Calculated properties

Compound, Space group, Functional, Enthalpy of formation [eV atom⁻¹]
CaScCF, P21/m, r2SCAN, -1.7